Simulation summary

formula, system, method, remark, "binding energy of occupied level 12 (counted from the highest, with levels of like energy grouped) [eV]", "binding energy of occupied level 13 (counted from the highest, with levels of like energy grouped) [eV]", "binding energy of occupied level 14 (counted from the highest, with levels of like energy grouped) [eV]", "binding energy of occupied level 15 (counted from the highest, with levels of like energy grouped) [eV]"
gaseous GeCl2(NCMe), name: (acetonitrile)dichlorogermanium, G0W0@ωB97X-D3(BJ)//ωB97X-D3(BJ), not checked against measurements, 23.5, 24.3, 26.0, 29.9